With HSE03, we obtain for trigonal Ag1 In1 Zn1 in P3m1 a volume of 19.7 Å³/atom.
With HSE12s, we obtain for the (11-20) surface of trigonal C2 Ge2 Nb3 Ti1 in P3m1 (6.3 Å thick) a work function of 4.03 eV.
With HSE06, we obtain for the (001) surface of Ca2BN2F in Pnma (14.9 Å film) an electron affinity of 1.73 eV.
With LDA, we obtain for a neutral Ga vacancy (site 2 of 8) in Ga8Se3S5 in P1 (32-atom cell) (remark: doubtful) a net spin moment of the cell of 0.254 μB and a largest spin moment on one atom of 0.040 μB.